Calculations on the reaction Co(C5H5)(CO)* → Co(C5H5)* + CO* (further dissociation; following CoCp(CO)2 → Co(C5H5)(CO)* + CO*; the grafted Co is bonded to three Cu of the surface) on clean Cu(111) (0.88 nm² cell) with r2SCAN+rVV10 yield a Bader charge of the reacting Co atom at the transition state of 0.52 e and a Bader charge of the reacting C atom at the transition state of 0.75 e.

With hybrid DFT (HSE06), we obtain for interstitial H near the interface of SiO2 on Si(111) (9.0 Å into the Si from interface 2, bonded to 2 Si at charge +1, bonded to 1 Si at charge -1) (remark: one site in one model) a length of the H atom's shortest bond, to Si (charge state +1) of 1.592 Å and an intrinsic atomic orbital (IAO) charge of the H atom (charge state +1) of -0.14 e.

Calculations on an O atom (neighbours Ga at 1.85 Å (which has 4 O), Ga at 1.86 Å (3 O), Zn at 1.99 Å (5 O); 2.97 Å from the defect) at an O vacancy holding one H (charge 0; as H on metal; the missing O was bonded to 1 Ga and 2 Zn; nearest metals Zn at 1.7 Å, Ga at 1.8 Å, Zn at 2.1 Å, Zn at 3.1 Å and Zn at 3.2 Å) in non-crystalline In–Ga–Zn oxide with [In]:[Ga]:[Zn] = 1:1:4 with DFT (r2SCAN) (remark: a learned potential made the glass; it may ionize in a larger cell; this form is never the stable one in HSE06) yield a net s spin on the atom (in its PAW sphere) of 0.006 electrons and a net p spin on the atom (in its PAW sphere) of 0.038 electrons.

Calculations on SiH3(NMe2) adsorbed on bare 4H-SiC(11-20) (coverage 0.93 per nm², intact) with rev-vdW-DF2//r2SCAN+rVV10 (remark: the same calculation in r2SCAN+rVV10 missed its lab check; at best metastable, as a reacted form is lower in r2SCAN+rVV10) yield an adsorption energy (negative if bound) of -1.60 eV.